Simulation summary

With PBEsol, we obtain for the (001) surface of ScMnGe (space group I4/mmm) (13.4 Å film) a work function φ of 3.38 eV.
Calculations on the TiNb2Ru6Al3 (001) surface (space group No. 71) (film 6.5 angstroms in thickness) with HSE12s yield a calculated VBM–CBM gap of 0.00 eV.
Calculations on a P_Sb center (site 2 of 3) in In2Al3Sb5 (space group No. 119) (1 out of 15) with B1WC yield a calculated largest energy gap near the Fermi level of 1.278 eV and a calculated energy gap between occupied and unoccupied states of 1.278 eV.
Calculations on a (001) film of Sc4TiSb5 (about 14 Å thick ({100} on the underlying cubic axes), with La for the outermost Sc) with LDA yield an electronic DOS in a window of about ±0.2 eV centered on the Fermi energy of 0.459 states/eV per atom.